HfTi2Al2N5 in R-3m, No. 166 / PET-OMat-S (machine-learned potential) / bulk modulus 242 GPa
Sn3Ge7C2 in Cm, No. 8 / DFT (r2SCAN) / density 5.881 g/cm³ / mean distance to the nearest neighbour 2.265 Å / lattice constant a 15.78 Å / lattice constant b 3.315 Å / lattice constant c 9.636 Å / β of the conventional cell 95.53 °
SnSiO4 in Cmmm, No. 65 / DFT (PBEsol) / electron effective mass 0.27 electron masses
Pd2Pt7AuAg in Cm, No. 8, (010) plane strained biaxially by -0.5% / DFT (r2SCAN) / density of states within about 0.4 eV of the Fermi level 1.233 states/eV per atom / energy relative to the unstrained cell 0.287 meV/atom / mean in-plane stress, positive in tension -0.662 GPa
cubic YSn3 / hybrid DFT (HSE06) / density of states within about 0.2 eV of the Fermi level 0.415 states/eV per atom / mean Fermi velocity 7.979 10⁵ m/s
MoWGe4 in Cmmm, No. 65 / PBEsol+DMFT / largest lasting moment of a d shell in the paramagnet 0.054 μB / largest instantaneous moment of a d shell 1.710 μB / mass enhancement of the quasiparticles 1.039
PbTeWO6 in P3, No. 143 / DFT (r2SCAN) / elastic constant C33 47.23 GPa / elastic constant C44 24.43 GPa / Poisson's ratio (Hill average) 0.257 / longitudinal speed of sound in a polycrystal 3.444 km/s / transverse speed of sound in a polycrystal 1.970 km/s / elastic Debye temperature 263.0 K
Al2In4SbPAs4 in Cm, No. 8 / MACE-MPA-0 (machine-learned potential) / volume 27.8 Å³ per atom
ZrMn2Ga3 in P4/mmm, No. 123 / DFT (PBEsol) / magnetic moment 0.00 μB per atom
Nb3V3Fe2 in Fmmm, No. 69, Fmmm configuration, 75% heteroatomic pairs / RPA@r2SCAN / formation energy 0.03 eV per atom
As2Se3S in Cm, No. 8 / HSE06+D3 / calculated band gap 1.30 eV
Zr3TiCo4Ge4 in Pm, No. 6, uniaxially strained by +1.6% along [100] / DFT (r2SCAN) / volume 15.0 Å³ per atom
CaSbO3 in C2/m, No. 12 / mTASK / calculated band gap 1.86 eV
In4GaN5 in I-4, No. 82 / PET-OMat-S (machine-learned potential) / lowest optical phonon at the zone centre (negative if imaginary) 119.2 cm⁻¹
MgZnHg2Te4 in I-42m, No. 121 / hybrid DFT (HSE06) / electron effective mass 0.08 electron masses
Cu2GaScO4 in P-3m1, No. 164 / DFT-LDA / calculated smallest direct gap 1.531 eV